{"compound": "Li4NbSnF12", "space_group": "C2/m", "method": "r2SCAN", "energy of mixing from Li2SnF6 and Li2NbF6 in the P-31m structure [meV/atom]": 1.476}